Calculated properties

Formula; Space group; System; Theory; Remark; Result
B2AsSb; P-4m2; [100], [001] shear strain component = +4.5%; TM; -; "elastic strain energy 11.76 meV per atom; τ 5.386 GPa"
Ca2Mg2AsS2Cl; Imm2; -; DFT (r2SCAN); without LO-TO splitting; highest phonon wavenumber at q = 0 (without LO–TO splitting) 314 cm-1
AlCuPdBa; R3m; -; PET-OMat-S (machine-learned potential); without LO-TO splitting; highest phonon wavenumber at q = 0 (without LO–TO splitting) 280 cm-1
ZnCdS2; P-4m2; -; mBEEF; -; atomic volume 22.5 A^3/atom